Computed values

| Compound | Space group | System | Functional | Remark | Result |
|---|---|---|---|---|---|
| Al₃Ga₃As₅Sb | P3m1, no. 156 | P at the As position (P_As) (site 3 of 5), on 1 of 15 sublattice sites | PBE | - | calculated gap between the highest occupied and lowest unoccupied levels 0.000 eV |
| MgCaAsBr | Pmm2, no. 25 | neutral Mg vacancy defect (Vac_Mg), 32-site supercell | HSE06 | - | calculated gap between the highest occupied and lowest unoccupied levels 1.211 eV; total magnetic moment per cell 2 Bohr magnetons; maximum spin magnetic moment on a single atom 0.357 Bohr magnetons |
| In3GaSe4 | Pm | - | LDA | - | calculated gap between the highest occupied and lowest unoccupied levels 0.143 eV; calculated widest DOS gap near the Fermi level E_F 0.223 eV |
| Ge₅SiN₈ | R3̄m, no. 166 | Bi at the Ge position (Bi_Ge) (4-fold site), on 1 of 10 sublattice sites | PBEsol | - | calculated gap between the highest occupied and lowest unoccupied levels 0.000 eV |
| wurtzite InAs | P63mc | under -2% of biaxial strain in the (0001) plane | r²SCAN+D3(BJ) | - | calculated gap between the highest occupied and lowest unoccupied levels 0.189 eV |
| Ga₃InSe₃S | P3m1, no. 156 | Sb at the Se position (Sb_Se) (site 3 of 3), on 1 of 12 sublattice sites | LDA | - | calculated gap between the highest occupied and lowest unoccupied levels 0.000 eV |
| Al₂GaSb₃ | P3m1, no. 156 | neutral Sb vacancy defect (Vac_Sb) (next to 3 Al and 1 Ga), 24-site supercell | PW91 | - | calculated gap between the highest occupied and lowest unoccupied levels 0.000 eV |
| AlCr₂VO₆ | R3, no. 146 | - | r2SCAN | not the ground state | calculated gap between the highest occupied and lowest unoccupied levels 0.947 eV |
| Al₃In₂Sb₅ | P1, no. 1 | neutral Sb vacancy defect (Vac_Sb) (site 5 of 5), 30-site supercell | r²SCAN+D4 | - | calculated gap between the highest occupied and lowest unoccupied levels 0.000 eV |
| NbTaP₂ | Cm, no. 8 | - | SCAN | - | calculated gap between the highest occupied and lowest unoccupied levels 0.000 eV |
| AuCa₂N | P2₁/m, no. 11 | neutral interstitial O atom (Oᵢ), 32-site supercell | vdW-DF-C09 | - | calculated gap between the highest occupied and lowest unoccupied levels 0.000 eV |
| Cd₂SeTe | R3m, no. 160 | Sb at the Te position (Sb_Te), -2.4% biaxial strain in the (0001) plane (cubic {111}), 1 in 7 substituted | PBEsol | - | calculated gap between the highest occupied and lowest unoccupied levels 0.000 eV |
| CdHgSeTe | R3m | Al substituting for Cd, 1 in 7 | RPBE | - | calculated gap between the highest occupied and lowest unoccupied levels 0.000 eV |
| SiGeC₂ | P4̄m2, no. 115 | neutral Ge antisite on the C site (Ge_C) (next to 2 Ge and 2 Si), 32-site supercell | PBEsol | - | calculated gap between the highest occupied and lowest unoccupied levels 0.000 eV |
| AlGa₃InP₅ | R3m, no. 160 | neutral In antisite on the P site (In_P) (site 3 of 5), 40-site supercell | r2SCAN | - | calculated gap between the highest occupied and lowest unoccupied levels 0.000 eV |
| CuIn5S4Se4 | Cmm2 | neutral S vacancy (next to 1 Cu and 2 In), 28-atom cell | r2SCAN | - | calculated gap between the highest occupied and lowest unoccupied levels 0.081 eV |
| Al₂PSb | Ima2, no. 46 | Ge at the P position (Ge_P) (site 2 of 2), on 1 of 8 sublattice sites | PBE | - | calculated gap between the highest occupied and lowest unoccupied levels 0.000 eV |
| MoSSe | P6̄m2, no. 187 | neutral Mo vacancy defect (Vac_Mo) (next to 6 S), 24-atom supercell at +0.8% (0001) epitaxial strain | LDA | doubtful: the moment doesn't fit the electron count, so bands are partly filled on this k-mesh | calculated gap between the highest occupied and lowest unoccupied levels 0.000 eV |
| Ga₂InPAs₂ | P3m1, no. 156 | Si at the Ga position (Si_Ga) (next to 1 As and 3 P), 12.5% Si-doped | HSEsol | - | calculated gap between the highest occupied and lowest unoccupied levels 0.000 eV |
| MoSnS₄ | P6̄m2, no. 187 | neutral Mo vacancy defect (Vac_Mo), 24-site supercell | rev-vdW-DF2 | doubtful: the moment doesn't fit the electron count, so bands are partly filled on this k-mesh | calculated gap between the highest occupied and lowest unoccupied levels 0.000 eV |
| Pb2SnSe3 | P-3m1 | Bi substituting for Sn, 1 in 4 | r2SCAN | - | calculated gap between the highest occupied and lowest unoccupied levels 0.000 eV |
| ZnSiN₂ | R3m, no. 160 | neutral Zn vacancy defect (Vac_Zn), 28-site supercell | HSEsol | - | calculated gap between the highest occupied and lowest unoccupied levels 1.127 eV; total magnetic moment per cell 1.999 Bohr magnetons; maximum spin magnetic moment on a single atom 0.402 Bohr magnetons |
| SnGe₃Si₈ | P3m1, no. 156 | - | PBEsol | - | calculated gap between the highest occupied and lowest unoccupied levels 0.077 eV |
| SrSi2 | P4332 | neutral Si interstitial, 24-atom cell | PBE | - | calculated gap between the highest occupied and lowest unoccupied levels 0.000 eV |
| GaIn₂P₃ | P3m1, no. 156 | neutral Ga antisite on the P site (Ga_P) (next to 1 Ga and 3 In), 24-site supercell | PBE | - | calculated gap between the highest occupied and lowest unoccupied levels 0.000 eV |
| VF₄ | - | Sc at the vanadium position (Sc_V) in a sheet, on 1 of 4 sublattice sites | PBEsol | - | calculated gap between the highest occupied and lowest unoccupied levels 0.000 eV |
| Nb3AsP2 | C2 | - | r2SCAN | - | calculated gap between the highest occupied and lowest unoccupied levels 0.000 eV |
| Al₈GaInAs₁₀ | P1, no. 1 | neutral As vacancy defect (Vac_As) (site 8 of 10), 40-site supercell | PBEsol | - | calculated gap between the highest occupied and lowest unoccupied levels 0.000 eV |
| ZrHfS₄ | P3̄m1, no. 164 | I at the S position (I_S) (site 3 of 4), on 1 of 24 sublattice sites | LDA | - | calculated gap between the highest occupied and lowest unoccupied levels 0.000 eV |
| In2GaN3 | P3m1 | - | HSE06 | - | calculated gap between the highest occupied and lowest unoccupied levels 0.954 eV |
| In₅P₂As₂Sb | Cm, no. 8 | neutral In vacancy defect (Vac_In) (site 5 of 5), 30-site supercell | PBE | doubtful: the moment doesn't fit the electron count, so bands are partly filled on this k-mesh | calculated gap between the highest occupied and lowest unoccupied levels 0.000 eV |
| In₄AsN₃ | P4̄3m, no. 215 | neutral In vacancy defect (Vac_In), 32-site supercell | revPBE | - | calculated gap between the highest occupied and lowest unoccupied levels 0.000 eV |